DFT results

Q: What does DFT (r2SCAN) give for Ba3TaNbO8 in R3m (remark: doubtful: the cell and its end members may not have kept one structure)?
A: The energy of mixing from Ba3Nb2O8 and Ba3Ta2O8 in the R-3m structure is 0.014 meV/atom.